Computed values

We ran PET-OMAD-S+D3(BJ) (machine-learned potential) on SnSSe (space group P21/m, #11) and found that its formation enthalpy is -0.47 eV per atom.
We ran LDA on Fe2PtNi (110) (space group Pmmm, #47) (t_film = 4.2 Å) and found that its net magnetic moment μ is 1.71 Bohr magnetons per atom.
When TaSiC2 (10-10) (space group P63mc, #186) (t_film = 11.1 Å) is calculated with PBEsol (remark: doubtful: it includes the strain energy of another functional's geometry), the surface energy is 1.90 J m⁻².
When SiGeO4 (space group P21/c) is calculated with PBE, the Si–neighbour distance averaged over the 6 closest atoms is 1.831 Å.